Computed values

| formula | case | method | remark | result |
|---|---|---|---|---|
| low-density amorphous structure of InGaZnO4 at 5.53 grams per cubic centimetre | In atom (with a share of the trapped electrons; neighbours O at 2.12, 2.14, 2.15 and 2.22 Å; nearest metal In at 2.81 Å; 2.49 Å from the defect) at an O vacancy holding one H (charge -1; as H on metal; the missing O was bonded to 3 In and 1 Zn; nearest metals Zn at 2.1 Å, In at 2.3 Å, In at 2.5 Å, In at 2.5 Å and In at 2.8 Å) | HSE06 ΔSCF on r2SCAN geometries | not checked against measurements; a learned potential made the glass; it may ionize in a larger cell; metals trap two of the electrons, and in HSE06 such forms are almost never as stable as charge +1; without the cell's charged background, about 0.2 eV higher per unit of positive charge | In 3d binding energy relative to the average for indium in the defect-free film -0.46 eV |
| Langmuir–Hinshelwood step Si2H6* + F* → SiH3SiH2* + HF* on the (0001) surface of Ru precovered with 11.8 F per nm² | supercell area of 1.02 nm² | harmonic transition-state theory on RPBE//rev-vdW-DF2 | an adsorbed state may be short-lived; only an estimate, as no saddle converged | log10 of the site-normalized backward rate constant in s⁻¹ at unit coverages, 300 °C -7.7 |
| OH-terminated amorphous HfO2 (6.7 OH nm⁻²) | Cl atom (bonded to Hf of the surface) of reacted SiMeCl3 (split into CH3Cl2Si (on O) and Cl (on Hf)), surface concentration Γ = 0.84 nm⁻² | PBEsol ΔSCF on r2SCAN+rVV10 geometries | not checked against measurements; one small patch, and a learned potential made the glass; other products may be lower | core-level Cl 2p3/2 binding-energy shift (relative to Cl bonded to Si in gaseous SiMeCl3) -4.11 eV |
| alpha-Al2O3 | copper interstitial neighboring a nitrogen-on-oxygen substitution (Cu_{i}–N_{O}), charge +1, spin 1/2, about C1 symmetry, nucleus: Al with 5 O at 1.83 to 2.12 Å and 1 N at 1.88 Å, 2.8 Å from the atom with the most spin | PBEsol on HSE06 geometries | - | quadrupole coupling constant CQ(²⁷Al) -8.03 MHz; integrated spin magnetization in the atom's Voronoi volume 0.001 electrons |
| transition state for inward diffusion of C at NiSi(010) with mixed Ni/Si termination | b < a < c convention, C at 1.7 atoms/nm², between its ground-state site within 2.15 Å and that between 2.15 and 4.3 Å deep | rev-vdW-DF2 | the saddle leads to a state with a displaced host atom | frequency ν of the softer of the two C vibrations perpendicular to the diffusion path, host held fixed 473 cm^-1; frozen-host vibration frequency of the carbon atom for the harder of its two modes transverse to the path 707 cm^-1 |
| clean Mo(110) | Br atom (in BrSi; bonded to Si) of reacted SiBr4 (split into BrSi (on Mo) and 3 × Br (on Mo)), surface concentration Γ = 0.89 nm⁻² | RPBE ΔSCF on r2SCAN+rVV10 geometries | its lab check passed, but had no case like this; other products may be lower; a charge-transfer final state, so the main line may lie higher | Br 3d5/2 BE (vs. EF, one-point calibration to experiment) 69.05 eV |
| rupture of the Si–N linkage of Si(NH2)2(OH)–NHSiH3 (a molecular model of silicon nitride) on reaction with the F⁻ ion in water | 4 additional explicit H₂O, etchant at 1 mol L⁻¹, associative reaction path | LC-ωPBE-D3(BJ)/SMD//B3LYP-D4 | this method missed its lab check | ΔGRC relative to isolated reactants (T = 25 °C) 13.8 kJ mol⁻¹; first transition-state free energy referenced to the reactants at infinite separation (silicon–fluorine bond formation, 25 °C) 49.2 kJ mol⁻¹; free energy of intermediate 1 (adduct) at 25 °C with respect to the separated reactants 34.0 kJ mol⁻¹; Gibbs energy ΔG of transition state 2 (transfer of hydrogen) relative to the infinitely separated reactants at 25 °C 64.2 kJ mol⁻¹; second-intermediate free energy referenced to the free reactants (adduct, 25 °C) 60.5 kJ mol⁻¹; relative Gibbs energy of the post-reaction complex (25 °C, separated reactants as zero) 11.2 kJ mol⁻¹ |
| third transition state in the aqueous cleavage of the Zn-O bond of Zn(OH)(H2O)2-OSn(OH)3 (a cluster model of an oxide of In, Ga, Zn or Sn, such as IGZO or ITO) by oxalic acid | 3 further explicit waters, etchant at 1 mol/L, a path on which the metal first binds the new group; at this point: Zn-O breaks | B3LYP-D4/C-PCM | - | absolute value of the imaginary frequency 56 cm^-1 |
| a single Mo adatom on bare GaAs(110) | including any reaction with the surface | rev-vdW-DF2 | the same calculation in r2SCAN+rVV10 missed its lab check; may include a change of the surface itself; an atom lies within the surface; it reacts with the surface, and a lower structure may well be missing | energy gain on adsorption of an isolated atom, E(slab) + E(free atom) − E(adatom/slab) 4.14 eV |
| one Cs atom on free-standing monolayer 1H-WSe2 with two neighbouring empty Se columns | where it lands | r2SCAN+rVV10 | - | QTAIM charge of Cs 0.86 e; Hirshfeld magnetic moment of Cs 0.00 μB; M_tot 1 μB; nearest-neighbor Cs–Se distance 3.68 Å; nearest-neighbor Cs–W distance 4.05 Å |
| fluorine-doped 2H-MoSe2 (P63/mmc) at a doping concentration of 2.0×10²¹ cm⁻³ (6.25% of Se sites) | bulk layered host, neutral dopants in periodic supercell geometry, lattice held at undoped r2SCAN+rVV10 values, site sym. m, w/o SOC | HSE06 on r2SCAN+rVV10 geometries | not checked against measurements; another form is close in energy, and other methods may prefer it | EC at 0.25 of K→H minus E_CBM (undoped host) 0.172 eV; undoped-host depth of the valence-band extremum at K below the valence-band edge 0.274 eV; Δ(E_VBM − E_K) of the valence valley at K on doping 0.002 eV |
| the reaction SiF2I2* → SiF2I* + I* on Si/Ti-terminated Ti5Si3(0001) | - | RPBE//rev-vdW-DF2 | the program warned about an electronic state; it probably has a faster way to split | transition-state level on the energy profile, with the gas-phase reactant as zero -1.12 eV |
| atomic F adsorbed on Si-terminated C54-TiSi2(111) precovered with 15.4 F per nm² | supercell area of 1.36 nm² | rev-vdW-DF2 | the surface itself rearranges; the layer rearranges into a lower form than its reference; an adsorbed state may be short-lived; the layer has a lower arrangement that the search missed; may include a further rebuilding of the surface | shortest F–Si bond length between adsorbate and surface 1.68 Å; shortest F–Ti bond length between adsorbate and surface 2.22 Å |
| clean In0.5Ga0.5As(110) slab | O atom (bonded to C, and to Ga of the surface; accepting an H bond from O) of intact adsorbed hexafluoroacetylacetone (enol), surface concentration Γ = 0.69 nm⁻² | PBEsol ΔSCF on r2SCAN+rVV10 geometries | not checked against measurements; the alloy is an ordered stand-in | O 1s CLBE shift referenced to the O bonded to C in the free Hhfac molecule -2.60 eV |
| hydroxylated m-ZrO2(-111) slab with 4.5 bridge-bonded OH per nm² of surface | Hf atom (in C6H17HfN2O; bonded to 2 N and O, and to 2 O of the surface) of the adsorbed product of the step O-Hf(NEtMe)3* + H2O → O-Hf(NEtMe)2(OH)* + HNEtMe (earlier: Hf(NEtMe)4 binds at O-H and loses NEtMe as HNEtMe), surface concentration Γ = 0.75 nm⁻² | PBEsol ΔSCF on r2SCAN+rVV10 geometries | not checked against measurements; the product may have lower forms; less sure for a transition metal in a compound | ΔEB(Hf 4f7/2) relative to Hf with 4 N nearest neighbors in gas-phase Hf(NEtMe)4 0.18 eV |
| gas-phase dissociation Hf(OMe)4(OMe2) → Hf(OMe)3(OMe2) + OCH3 | - | B2GP-PLYP-D3(BJ)//ωB97X-D3(BJ) | not checked against measurements | dissociation energy at 0 K 5.22 eV |